Calculated properties

Calculations on ScGe3 [Cmcm] with DFT-LDA yield an electronic density of states near the Fermi level (within about 0.2 eV) of 0.349 states/eV per atom.
Calculations on the (001) surface of CrPd3Au [C2/c] (6.8 Å film) with HSE (remark: not the ground state) yield an electronic density of states near the Fermi level (within about 0.2 eV) of 0.293 states/eV per atom, an electron spin polarization in an energy window around EF of 9.20 % and a highest spin magnetic moment among all atomic sites of 3.743 μ_B.
With HSE12s, we obtain for a (110) surface slab of Sc4PdIn3 (roughly 9 angstroms thick, using the ordered phase's crystallographic axes, outermost indium atoms replaced by aluminum) an electronic density of states near the Fermi level (within about 0.2 eV) of 0.525 states/eV per atom.
With GGA-PBEsol, we obtain for a (100) surface slab of La2Rh2Pd (roughly 9 angstroms thick, using the ordered phase's crystallographic axes, outermost lanthanum atoms replaced by lutetium) an electronic density of states near the Fermi level (within about 0.2 eV) of 0.777 states/eV per atom.
Calculations on the (10-10) surface of Zr6PdSe2 [P-62m] (12.9 Å film) with GGA-PBEsol yield an electronic density of states near the Fermi level (within about 0.2 eV) of 1.006 states/eV per atom.
With GGA-PBEsol, we obtain for a (10-10) surface slab of CaLa2Te3 (t_film ≈ 12 Å, surface ∥ parent {211}_cubic, outermost La → Ce) an electronic density of states near the Fermi level (within about 0.2 eV) of 1.355 states/eV per atom, an electron spin polarization in an energy window around EF of 77.81 % and a highest spin magnetic moment among all atomic sites of 1.328 μ_B.
Calculations on the (010) surface of Ca3Pt4Ga2 [C2/m] (8.5 Å film) with r²SCAN yield an electronic density of states near the Fermi level (within about 0.2 eV) of 0.478 states/eV per atom.
Calculations on LaRhGa [P4/nmm, tetragonal] with HSE yield an electronic density of states near the Fermi level (within about 0.2 eV) of 0.622 states/eV per atom.
With r²SCAN, we obtain for Mn4FeNi5 [P4/mmm, tetragonal] an electronic density of states near the Fermi level (within about 0.2 eV) of 0.587 states/eV per atom, an electron spin polarization in an energy window around EF of -50.17 % and a highest spin magnetic moment among all atomic sites of 3.826 μ_B.
Calculations on a two-dimensional crystal of Hf2TaS3Te3 [Cm, monoclinic] (thickness of 2 layers) with r²SCAN+D3(BJ) yield an electronic density of states near the Fermi level (within about 0.2 eV) of 0.402 states/eV per atom.
With SCAN+rVV10, we obtain for W8Mo [I4/mmm] an electronic density of states near the Fermi level (within about 0.2 eV) of 0.433 states/eV per atom.
With GGA-PBEsol, we obtain for the (010) facet of PuCoC2 [Amm2, orthorhombic] (t_film = 11.2 Å) (remark: doubtful) an electronic density of states near the Fermi level (within about 0.2 eV) of 1.813 states/eV per atom, an electron spin polarization in an energy window around EF of 89.51 % and a highest spin magnetic moment among all atomic sites of 4.561 μ_B.
With TM, we obtain for MgZrPdAg [F-43m, cubic] an electronic density of states near the Fermi level (within about 0.2 eV) of 0.790 states/eV per atom and an average electron speed at the Fermi level of 3.908 10⁵ m/s.
With HSE, we obtain for the (010) facet of Mg2La3Au3Sn [Amm2, orthorhombic] (t_film = 19.6 Å) an electronic density of states near the Fermi level (within about 0.2 eV) of 0.581 states/eV per atom.
Calculations on the (11-20) facet of ordered Ca2AgIn0.5Ga0.5 [R-3m, rhombohedral] (t_film = 10.4 Å) with DFT-LDA yield an electronic density of states near the Fermi level (within about 0.2 eV) of 0.758 states/eV per atom.
Calculations on VWAl [P3m1] with r²SCAN yield an electronic density of states near the Fermi level (within about 0.2 eV) of 0.355 states/eV per atom and an average electron speed at the Fermi level of 4.656 10⁵ m/s.
Calculations on the (100) surface of CoAl3 [P42/mnm] (12.4 Å film) with OFR2 yield an electronic density of states near the Fermi level (within about 0.2 eV) of 0.490 states/eV per atom.
Calculations on Sr2LaRh [R3m, rhombohedral] with HSE yield an electronic density of states near the Fermi level (within about 0.2 eV) of 0.595 states/eV per atom and an average electron speed at the Fermi level of 3.127 10⁵ m/s.
With r²SCAN, we obtain for CaCuAs [P-6m2] an electronic density of states near the Fermi level (within about 0.2 eV) of 0.238 states/eV per atom and an average electron speed at the Fermi level of 4.044 10⁵ m/s.
Calculations on the (100) facet of HfTi2N2 [Immm, orthorhombic] (t_film = 9.3 Å) with r²SCAN yield an electronic density of states near the Fermi level (within about 0.2 eV) of 0.602 states/eV per atom.
With GGA-PBEsol, we obtain for the (10-10) surface of PdSn [P63/mmc] (10.6 Å film) an electronic density of states near the Fermi level (within about 0.2 eV) of 0.483 states/eV per atom.
With GGA-PBEsol, we obtain for the (11-20) facet of Mn4AlC2As [P-6m2, hexagonal] (t_film = 7.3 Å) an electronic density of states near the Fermi level (within about 0.2 eV) of 0.729 states/eV per atom, an electron spin polarization in an energy window around EF of -36.51 % and a highest spin magnetic moment among all atomic sites of 1.991 μ_B.
Calculations on the (010) facet of Zr2CrN3 [Immm, orthorhombic] (t_film = 6.7 Å) with HISS yield an electronic density of states near the Fermi level (within about 0.2 eV) of 0.100 states/eV per atom, an electron spin polarization in an energy window around EF of -72.77 % and a highest spin magnetic moment among all atomic sites of 3.152 μ_B.
Calculations on Ti2InN MAX phase with HSE yield an electronic density of states near the Fermi level (within about 0.2 eV) of 0.400 states/eV per atom.